{"compound": "IrV3O8", "space_group": "Imm2", "system": "(100) surface", "method": "r²SCAN", "surface formation energy [J m-2]": 0.46}
{"compound": "AlGa₂LaN₄(112̄0) surface", "space_group": "P3₁21, No. 152", "method": "r²SCAN", "remark": "may be polar", "surface formation energy [J m-2]": 1.89}